| Formula | System | Functional | Remark | Result |
|---|---|---|---|---|
| clean Rh(111) single-crystal surface | ordered monolayer of the alkyne C10H18 (R-C≡CH → RCC* + ½ H2, R = octyl), 5.36 molecules per nm², 1 per cell | rev-vdW-DF2 | not checked against measurements | monolayer formation energy per molecule from the uncoated substrate and the vapor (negative values favorable) -2.56 eV; grafting energy per unit area from the vapour onto the ungrafted surface (negative = favourable) -13.7 eV/nm²; surface work function prior to functionalisation 5.46 eV |
| bare AlN(10-10) surface | ordered monolayer of the phosphonic acid C12H24F3O3P (R-PO(OH)2 → RPO3H* + H*, R = 12,12,12-trifluorododecyl, H* on a surface anion), 2.59 molecules per nm², 2 per cell | r2SCAN+rVV10 on rev-vdW-DF2 geometries | not checked against measurements; protons moved, so the layer isn't quite the equation's product | monolayer formation energy per molecule from the uncoated substrate and the vapor (negative values favorable) -7.66 eV |